crystal; symmetry; theory; remark; ΔHf [eV/atom]; expt.
tetragonal Tl2SbBi; I-42d, tetragonal; PBEsol; -; 0.20; -
cubic In4Sn4Bi3Sb; P-43m, cubic; LDA; -; 0.12; -
tetragonal Y4AsS3; I4/mmm, tetragonal; optB88-vdW; -; -2.24; -
Cu3In2GaO6; C2/m; r2SCAN; -; -1.37; -
rhombohedral Y2Ir3Cu; R-3m, rhombohedral; PBEsol; -; -0.65; -
tetragonal ordered Hf0.5Zr0.5N; P4/mmm, tetragonal; rSCAN; -; -2.00; -
Fe2Pd2Al; R-3m; PET-OMat-S (machine-learned potential); -; -0.31; -
Ca2Pd3Au; R-3m; vdW-DF-C09; -; -0.75; -
orthorhombic LiAsCO; Cmcm, orthorhombic; LDA; -; -0.48; -
cubic ScIrCu6; Fm-3m, cubic; HSE06; doubtful: it includes the strain energy of another functional's geometry; -0.03; -
tetragonal VPtGa2; P4/mmm, tetragonal; r2SCAN; -; -0.36; -
trigonal ordered InP0.75As0.25; P3m1, trigonal; PBEsol+D3; -; -0.18; -
rhombohedral Sr2RhAl; R3m, rhombohedral; HSE06; doubtful: it includes the strain energy of another functional's geometry; -0.51; -
rhombohedral Ge3Te4; R-3m, rhombohedral; N12; doubtful: it includes the strain energy of another functional's geometry; -0.04; -
orthorhombic Sr2HfO4; Pbam, orthorhombic; MACE-MPA-0 (machine-learned potential); -; -3.31; -
NiCuTe; F-43m; r2SCAN+rVV10; -; -0.09; -
tetragonal HfNbIn; I4mm, tetragonal; mBEEF; -; -0.08; -
tetragonal Cu2NiAl3; P4/mmm, tetragonal; PBEsol; -; -0.37; -
hexagonal NaO; P63/mmc, hexagonal; LDA; -; -1.33; Na2O2 (P-62m): formation enthalpy = -504.6 kJ/mol (298 K)
tetragonal YbRu2Si2; I4/mmm, tetragonal; HSE06; -; -0.85; -
Ti4S5Te3; P3m1; r2SCAN+rVV10; -; -1.28; -
cubic InSnSb; F-43m, cubic; r2SCAN; -; 0.20; -
tetragonal TiCu3In4; P4/mmm, tetragonal; MS-PBEl; -; 0.02; -
Na2PtBr6; R-3; r2SCAN+D3(BJ); -; -1.20; Na2PtBr6 (phase not stated): formation enthalpy = -221.8 kcal/mol (298 K)
ZrTaAg; P4/nmm; r2SCAN; -; -0.05; -
rhombohedral VFe4AlGe2; R-3m, rhombohedral; PET-OMat-S (machine-learned potential); -; -0.27; -
La2P; Pnnm; r2SCAN; -; -1.10; -
tetragonal SrMgBeN2; I4mm, tetragonal; PBEsol; -; -0.67; -
tetragonal Mo4CoP; I422, tetragonal; r2SCAN; -; -0.21; -
TaZrWMo; P4mm; PBEsol; -; 0.01; -
hexagonal MoNiAs; P-62m, hexagonal; r2SCAN; -; -0.21; -
AgInGeS4; I-4; RPA@r2SCAN; doubtful: it includes the strain energy of another functional's geometry; -0.57; -